tetragonal Sn3Au6Pd7 (space group P4/mmm, #123), neutral tin vacancy (V_Sn) (next to 4 Au and 8 Pd), 32-atom cell; HSE06 hybrid DFT; density of states within about 0.4 eV of the Fermi level 0.239 states/eV per atom
tetragonal Ga3InAu4La2 (space group P-4m2, #115); r2SCAN meta-GGA; density of states within about 0.4 eV of the Fermi level 0.491 states/eV per atom
orthorhombic Tl3Sr5 (space group Fmmm, #69), cadmium atom occupying a thallium lattice site (Cd_Tl) (10-fold site), 1 in 12; HSE06 hybrid DFT; density of states within about 0.4 eV of the Fermi level 0.864 states/eV per atom
hexagonal NbSe2 (niobium diselenide) (space group P6_3/mmc, #194), phosphorus atom occupying a selenium lattice site (P_Se) (site 2 of 2), 1 in 32; rev-vdW-DF2 (remark: doubtful: the cells may differ in a second way, such as a distortion that only some of them made, so their differences needn't come from the stated change); density of states within about 0.4 eV of the Fermi level 0.612 states/eV per atom
MnAl6 (space group Cmcm), Li substituting for Mn, 1 in 4; r2SCAN+rVV10; density of states within about 0.4 eV of the Fermi level 0.341 states/eV per atom
tetragonal AlZnCu2Se4 (space group I-42m, #121); r2SCAN meta-GGA; density of states within about 0.4 eV of the Fermi level 0.501 states/eV per atom
ScPtZn (space group Cmcm), neutral Zn interstitial, 36-atom cell; r2SCAN+D3(BJ)-ATM; density of states within about 0.4 eV of the Fermi level 0.430 states/eV per atom
monoclinic V3NbB4 (space group Cm, #8); DFT (PBEsol); density of states within about 0.4 eV of the Fermi level 0.328 states/eV per atom; energy of mixing from NbB and VB in the Cmcm structure 45.79 meV/atom
trigonal Hf5S2Se6Te2 (space group P3m1, #156); r2SCAN meta-GGA; density of states within about 0.4 eV of the Fermi level 0.173 states/eV per atom
corundum-type Ti2O3 (space group R-3c); DFT (PBEsol); density of states within about 0.4 eV of the Fermi level 0.584 states/eV per atom
monoclinic Nb5Ta3As3P5 (space group Cm, #8); N12; density of states within about 0.4 eV of the Fermi level 0.237 states/eV per atom
MgRh2BiO6 (space group R3), F substituting for O (3-fold site), 1 in 24; HSE06 hybrid DFT (remark: doubtful: the cells may differ in a second way, such as a distortion that only some of them made, so their differences needn't come from the stated change); density of states within about 0.4 eV of the Fermi level 0.157 states/eV per atom